First-principles data

When gaseous NbCl5(C2H4)⁻ (doublet, anion of: pentachloro(ethylene)niobium) is calculated with ωB97X-D3(BJ), the widest angle at niobium between two Nb–Cl bonds is 179 deg.
When v_O in rutile TiO2 (net spin 1 μB at charge +1 and 2 μB at charge 0) is calculated with DD-r2SCAN (remark: depends on the cell's size; such values missed their lab check), the vertical photoionization energy for electron emission from charge state 0 is 1.11 eV.
When the reaction Cu(dmap)2* → Cu(CH3N(CH3)CH2CH(CH2)O)(dmap)* + H* on Al-terminated θ-CuAl2(001) precovered with 1.6 dmap per nm² (1.83 nm² cell, dmap: 1-dimethylamino-2-propoxide) is calculated with harmonic transition-state theory on rev-vdW-DF2 (remark: this method missed its lab check on clean surfaces' barriers; the layer rearranges into a higher form than its reference, and a lower one may exist; the surface itself rearranges; may be too fast, as any rise to the separated fragments isn't counted), the log10 of the forward rate coefficient in s⁻¹ at 200 °C is -6.0, the log10 of the forward rate coefficient in s⁻¹ at 300 °C is -2.7 and the log10 of the forward rate coefficient in s⁻¹ at 400 °C is -0.4.
When an S atom (in F2S; bonded to 2 F, and to 2 N of the surface) of reacted SF6 (split into F2S (on N) and 4 × F (on Si)) on clean (0001) surface of β-Si3N4 (coverage 0.67 per nm²) is calculated with HSE06 ΔSCF on r2SCAN+rVV10 geometries (remark: not checked against measurements; the surface is metastable, as it has a lower form; other products may be lower), the ΔEB(S 2p3/2) relative to S bound to 6 F in SF6(g) is -5.21 eV.
We ran GGA-PBEsol on a lone W adatom on two epitaxial Ta monolayers strained to the in-plane lattice of the underlying Mo(110) (remark: the same calculation in r2SCAN+rVV10 missed its lab check on metal adatoms; the added element's arrangement is assumed) and found that its ΔE_ads from the free atom (negative = exothermic) is -6.757 eV.
We ran rev-vdW-DF2 on an ordered monolayer of the alkene C6H12 (Si-H* + R-CH=CH2 → Si-CH2CH2R*, R = butyl) on H-terminated Si(110) (one H per surface Si atom) (remark: not checked against measurements; a small difference, which magnifies errors) and found that its energy change per molecule added on taking the packing density from 3.19 to 4.79 per nm² (negative if energy is released) is -1.8 eV.
When Na_Al in 2H-AlN (charge -1, spin 1/2, about Cs symmetry, nucleus: N with 3 Al at 1.88 to 1.91 Å and 1 Na at 2.22 Å, with the most spin) is calculated with HSE06 hybrid DFT, the p contribution to the site's PAW-sphere spin magnetisation is 0.498 electrons.
When a lone tantalum adatom on a hexagonal BN monolayer is calculated with HSE06+D3(BJ)//r2SCAN+rVV10 (remark: the same calculation in r2SCAN+rVV10 missed its lab check on metal adatoms; functionals disagree on its spin), the ΔE_ads from the free atom (negative = exothermic) is -0.637 eV.